Computed values

According to rev-vdW-DF2, an interstitial hydrogen impurity just beneath the (100) face of molybdenum (1.3 H atoms/nm², most stable site up to 2.15 Å deep) has a H vib. freq. (fixed host, min. of 3 modes) of 735 cm-1, a ν_mid(H) (middle of 3 modes, fixed host) of 1356 cm-1 and a frozen-host frequency of the hardest of the three vibrational modes of the hydrogen atom of 1646 cm-1.

According to r2SCAN, a single H atom inserted into amorphous Ti₄₇N₃₃O₂₀ (in one cell, at the most stable site, with nearby atoms Ti 1.80, Ti 1.82, Ti 1.93 Å away) (remark: a learned potential made the glass) has an ω_min of the three H vibrational modes in the frozen-host approximation of 820 cm-1, a ν_2 of H (fixed host, ν_1 ≤ ν_2 ≤ ν_3) of 1425 cm-1 and a H vib. freq. (highest of 3, fixed host) of 1609 cm-1.